compound	space group	system	theory	remark	mean density of states in a window of roughly ±0.2 eV centred on EF [states/eV per atom]
elemental ruthenium	-	(10-11) facet, 10.2 Å film	DFT-HSE06	-	0.793
monoclinic La2ZnSi	P21/m	(010) facet, 6.2 Å film	DFT-HSE06	-	0.740
ScNi2Ga	Fm-3m	(110) surface, 10.5 Å film	BEEF-vdW	-	0.685
Ni6BSn2	Fm-3m	(111) surface, 4.3 Å film	r2SCAN+rVV10	doubtful	0.722